[r2SCAN] Ca8Pd7Ag (Pm-3m, #221), spin-orbit: if heavy: electrical resistivity of a square nanowire 8 nm wide at 300 K (r2SCAN, with any SOC correction) = 25.9 μΩ-cm